Computed values

Task: estimate the ωB97M-V/SMD//B3LYP-D4 result for the second transition state in the aqueous cleavage of the Si-Br bond of SiH2(SiH3)-Br (a cluster model of silicon after a halogen's etch) by water (3 further explicit waters, in pure water, associative path; at this point: Si-Br breaks and H transfer).
Answer: Wiberg bond order (WBO) of the silicon–bromine bond to the leaving group 0.28, IAO partial charge of the central Si 0.72 e and IAO charge on the leaving Br -0.70 e

Q: What does ωB97M-V/SMD//B3LYP-D4 give for the intermediate in the aqueous cleavage of the Si-Br bond of Si(SiH3)3-Br (a cluster model of silicon after a halogen's etch) by water (helped by HF) (3 further explicit waters, etchant at 1 mol/L, associative path; at this point: adduct)?
A: The Wiberg bond order (WBO) of the silicon–bromine bond to the leaving group is 0.29, the IAO partial charge of the central Si is 0.32 e, the IAO charge on the leaving Br is -0.67 e and the bond order (Wiberg) of the new Si–O linkage is 0.45.

Task: estimate the ωB97M-V/SMD//B3LYP-D4 result for the intermediate in the aqueous cleavage of the Si-Br bond of SiH(SiH3)2-Br (a cluster model of silicon after a halogen's etch) by water (helped by HF) (3 further explicit waters, etchant at 1 mol/L, associative path; at this point: adduct).
Answer: Wiberg bond order (WBO) of the silicon–bromine bond to the leaving group 0.34, IAO partial charge of the central Si 0.51 e, IAO charge on the leaving Br -0.67 e and bond order (Wiberg) of the new Si–O linkage 0.44

Task: estimate the ωB97M-V/SMD//B3LYP-D4 result for the intermediate in the aqueous cleavage of the Si-Br bond of SiH2(SiH3)-Br (a cluster model of silicon after a halogen's etch) by water (helped by HF) (3 further explicit waters, etchant at 1 mol/L, associative path; at this point: adduct).
Answer: Wiberg bond order (WBO) of the silicon–bromine bond to the leaving group 0.30, IAO partial charge of the central Si 0.70 e, IAO charge on the leaving Br -0.67 e and bond order (Wiberg) of the new Si–O linkage 0.48

Task: estimate the ωB97M-V/SMD//B3LYP-D4 result for the intermediate in the aqueous cleavage of the Si-Br bond of Si(SiH3)3-Br (a cluster model of silicon after a halogen's etch) by water (helped by NH4⁺) (3 further explicit waters, etchant at 1 mol/L, associative path; at this point: adduct).
Answer: Wiberg bond order (WBO) of the silicon–bromine bond to the leaving group 0.31, IAO partial charge of the central Si 0.31 e, IAO charge on the leaving Br -0.66 e and bond order (Wiberg) of the new Si–O linkage 0.44